First-principles data

At the PBE+D3(BJ) level, TiWSe2Te2 (P3m1) shows a density of 7.872 g/cm³, a mean distance to the nearest neighbour of 2.609 Å, a lattice constant a of 3.453 Å, a lattice constant c of 13.18 Å and a mean distance from the Ti site to its 6 nearest neighbours of 2.648 Å.
At the GGA-PBE level, Au2YBaO5 (P4/mmm) shows a density of 8.108 g/cm³, a mean distance to the nearest neighbour of 2.257 Å, a lattice constant a of 4.045 Å, a lattice constant c of 8.763 Å and a mean distance from the Au site to its 5 nearest neighbours of 2.168 Å.
According to r²SCAN, InB5AsSb5 (Cm) has a density of 5.997 g/cm³, a mean distance to the nearest neighbour of 2.263 Å, a lattice constant a of 16.73 Å, a lattice constant b of 3.733 Å, a lattice constant c of 7.773 Å and a β of the conventional cell of 103.4 °.
According to r²SCAN+D3(BJ), CdK2F2Br2 (P4/mmm) has a density of 3.433 g/cm³, a mean distance to the nearest neighbour of 2.574 Å, a lattice constant a of 4.522 Å, a lattice constant c of 9.186 Å and a mean distance from the Br site to its first shell of neighbours of 2.686 Å.
At the GGA-PBEsol level, TiNb6N7 (R-3m) shows a density of 8.079 g/cm³, a mean distance to the nearest neighbour of 2.171 Å, a lattice constant a of 3.064 Å, a lattice constant c of 53.33 Å and a mean distance from the Ti site to its 6 nearest neighbours of 2.124 Å.
According to GGA-PBE, Ga2Ti (P6/mmm) has a density of 6.453 g/cm³, a mean distance to the nearest neighbour of 2.649 Å, a lattice constant a of 4.361 Å, a lattice constant c of 2.927 Å and a mean distance from the Ga site to its 3 nearest neighbours of 2.518 Å.
At the GGA-PBEsol level, L21 Ni2MnSi shows a density of 7.495 g/cm³, a mean distance to the nearest neighbour of 2.434 Å, a lattice constant a of 5.621 Å and a mean distance from the Ni site to its 8 nearest neighbours of 2.434 Å.
At the GGA-PBE level, zinc-blende ZnSe (F-43m) shows a density of 5.095 g/cm³, a mean distance to the nearest neighbour of 2.481 Å, a lattice constant a of 5.730 Å and a mean distance from the Zn site to its 4 nearest neighbours of 2.481 Å. As measured, it has a density of 5.26 g/cm³ (300 K) and a = 5.667 Å (zinc blende, 300 K).
According to GGA-PBE, Sn (Cmmm) has a density of 6.740 g/cm³, a mean distance to the nearest neighbour of 3.080 Å, a lattice constant a of 4.346 Å, a lattice constant b of 4.366 Å, a lattice constant c of 3.083 Å and a mean distance from the Sn site to its 6 nearest neighbours of 3.081 Å. Measurements on Sn (phase not stated) find a density of 7.3 g/cm³ (293 K, higher of two allotrope values).
According to rev-vdW-DF2, ordered PbS0.25Se0.5Te0.25 (Pm) has a density of 7.834 g/cm³, a mean distance to the nearest neighbour of 2.972 Å, a lattice constant a of 4.415 Å, a lattice constant b of 4.387 Å, a lattice constant c of 12.55 Å and a β of the conventional cell of 90.36 °.
At the GGA-PBEsol level, ilmenite-type SnMgO3 shows a density of 5.592 g/cm³, a mean distance to the nearest neighbour of 2.045 Å, a lattice constant a of 5.279 Å, a lattice constant c of 14.10 Å and a mean distance from the Mg site to its 6 nearest neighbours of 2.124 Å. As measured, SnMgO3 (R-3) has a = 5.234 Å (rhombohedral).
According to GGA-PBE, ordered Ga0.5Al0.5N (P3m1) has a density of 4.617 g/cm³, a mean distance to the nearest neighbour of 1.925 Å, a lattice constant a of 3.174 Å, a lattice constant c of 15.43 Å and a mean distance from the Ga site to its 4 nearest neighbours of 1.958 Å.
At the GGA-PBEsol level, AlSc3Zn2O8 (R-3m) shows a density of 4.465 g/cm³, a mean distance to the nearest neighbour of 1.983 Å, a lattice constant a of 6.092 Å, a lattice constant c of 14.60 Å and a mean distance from the Sc site to its 6 nearest neighbours of 2.085 Å.
At the GGA-PBEsol level, TiSiC2 (P63mc) shows a density of 3.591 g/cm³, a mean distance to the nearest neighbour of 1.913 Å, a lattice constant a of 3.222 Å, a lattice constant c of 10.28 Å and a mean distance from the Ti site to its 4 nearest neighbours of 2.001 Å.
At the GGA-PBE level, rock-salt NbC (Fm-3m) (+2.25% biaxial strain in the (001) plane) shows a density of 7.487 g/cm³, a mean distance to the nearest neighbour of 2.222 Å, a shortest distance from Nb to its first shell of neighbours of 2.222 Å, a longest distance from Nb to its first shell of neighbours of 2.288 Å and a strain normal to the (001) plane of -0.733 %. In the lab, unstrained NbC (NaCl type, Fm-3m) shows a density of 7.85 g/cm³ (X-ray density).
According to GGA-PBEsol, Zn3Pb3S5Se (P3m1) has a density of 5.684 g/cm³, a mean distance to the nearest neighbour of 2.487 Å, a lattice constant a of 3.891 Å, a lattice constant c of 23.55 Å and a mean distance from the Pb site to its 4 nearest neighbours of 2.856 Å.
According to GGA-PBEsol, Hf2FeKO6 (Pmmm) has a density of 6.512 g/cm³, a mean distance to the nearest neighbour of 2.031 Å, a lattice constant a of 4.014 Å, a lattice constant b of 4.037 Å, a lattice constant c of 8.622 Å and a mean distance from the Fe site to its 12 nearest neighbours of 2.882 Å.
At the r²SCAN level, LaSc5Al2O12 (Cm) shows a density of 4.319 g/cm³, a mean distance to the nearest neighbour of 1.923 Å, a lattice constant a of 10.83 Å, a lattice constant b of 8.360 Å, a lattice constant c of 5.179 Å and a β of the conventional cell of 90.98 °.
According to GGA-PBE, CrWO6 (P4/mmm) has a density of 5.278 g/cm³, a mean distance to the nearest neighbour of 1.848 Å, a lattice constant a of 3.750 Å, a lattice constant c of 7.423 Å and a mean distance from the Cr site to its 6 nearest neighbours of 1.851 Å.
At the GGA-PBEsol level, YLuO2F2 (R3m) shows a density of 7.344 g/cm³, a mean distance to the nearest neighbour of 2.276 Å, a lattice constant a of 3.742 Å, a lattice constant c of 18.68 Å and a mean distance from the Lu site to its 8 nearest neighbours of 2.307 Å.
According to r²SCAN, Bi5Sb3Te12 (Pm) has a density of 6.696 g/cm³, a mean distance to the nearest neighbour of 2.933 Å, a lattice constant a of 12.28 Å, a lattice constant b of 4.334 Å, a lattice constant c of 13.71 Å and a β of the conventional cell of 90.01 °.
At the r²SCAN level, Sn2GeSiO8 (C2/m) shows a density of 6.295 g/cm³, a mean distance to the nearest neighbour of 1.870 Å, a lattice constant a of 9.010 Å, a lattice constant b of 5.988 Å, a lattice constant c of 10.12 Å and a β of the conventional cell of 115.7 °.
According to GGA-PBEsol, normal spinel Al2NiO4 (-0.75% strain applied along the [110] axis) has a density of 4.473 g/cm³, a mean distance to the nearest neighbour of 1.915 Å, a shortest distance from O to its first shell of neighbours of 1.909 Å, a longest distance from O to its first shell of neighbours of 1.938 Å and a mean transverse strain of 0.276 %. In experiments on unstrained Al2NiO4 (Fd-3m), the density is 4.45 g/cm³ (293 K).
At the GGA-PBEsol level, ordered In0.5Al0.5Sb (Pmc2_1) shows a density of 5.062 g/cm³, a mean distance to the nearest neighbour of 2.698 Å, a lattice constant a of 4.461 Å, a lattice constant b of 7.713 Å, a lattice constant c of 7.348 Å and a mean distance from the Sb site to its 4 nearest neighbours of 2.740 Å.
At the GGA-PBEsol level, PtLu2Li (Fm-3m) (+1.6% strain applied along the [001] axis) shows a density of 11.62 g/cm³, a mean distance to the nearest neighbour of 2.948 Å, a shortest distance from Pt to its first shell of neighbours of 2.948 Å, a longest distance from Pt to its first shell of neighbours of 2.948 Å and a mean transverse strain of -0.488 %.
At the r²SCAN level, Cd4Mn2S3Se3 (P3m1) shows a density of 4.736 g/cm³, a mean distance to the nearest neighbour of 2.527 Å, a lattice constant a of 4.200 Å, a lattice constant c of 20.49 Å and a mean distance from the Mn site to its 4 nearest neighbours of 2.519 Å.
At the GGA-PBEsol level, Hf3NbO8 (Cmmm) shows a density of 10.02 g/cm³, a mean distance to the nearest neighbour of 2.159 Å, a lattice constant a of 7.087 Å, a lattice constant b of 9.994 Å, a lattice constant c of 3.539 Å and a mean distance from the Nb site to its 8 nearest neighbours of 2.155 Å.
At the GGA-PBEsol level, ordered Ba0.5Ca0.5ZrO3 (Imm2) shows a density of 5.493 g/cm³, a mean distance to the nearest neighbour of 2.166 Å, a lattice constant a of 5.846 Å, a lattice constant b of 8.133 Å, a lattice constant c of 5.797 Å and a shortest distance from Zr to another atom of 2.070 Å.
At the r²SCAN level, PbAl2SrO6 (P4/mmm) shows a density of 6.881 g/cm³, a mean distance to the nearest neighbour of 2.034 Å, a lattice constant a of 3.788 Å, a lattice constant c of 7.479 Å and a mean distance from the Pb site to its 12 nearest neighbours of 2.632 Å.
At the rev-vdW-DF2 level, ZnPbS2 (P3m1) shows a density of 5.371 g/cm³, a mean distance to the nearest neighbour of 2.462 Å, a lattice constant a of 3.904 Å, a lattice constant c of 7.888 Å and a mean distance from the S site to its first shell of neighbours of 2.517 Å.
According to GGA-PBEsol, VTaHfN3 (P3m1) has a density of 12.37 g/cm³, a mean distance to the nearest neighbour of 2.144 Å, a lattice constant a of 3.075 Å, a lattice constant c of 7.413 Å and a mean distance from the V site to its 6 nearest neighbours of 2.105 Å.
At the r²SCAN level, WZr3Ge3Si5 (P2) shows a density of 6.950 g/cm³, a mean distance to the nearest neighbour of 2.633 Å, a lattice constant a of 5.039 Å, a lattice constant b of 8.679 Å, a lattice constant c of 5.118 Å and a β of the conventional cell of 119.4 °.